First-principles data

Task: estimate the HSE06 result for a C atom (bonded to 1 H at 1.09 Å and 3 Si at 1.85 to 1.86 Å; bonded to the added H; 3.9 Å into the 4H-SiC from the interface at the Si face (0001) of 4H-SiC) at a Si vacancy with added 2 H (charge -2; 3.4 Å into the 4H-SiC from the interface at the Si face (0001) of 4H-SiC) in a stack of SiO2 on the {0001} faces of 4H-SiC (remark: one small model of the interface).
Answer: intrinsic-atomic-orbital (IAO) charge of C (ground state) -1.00 e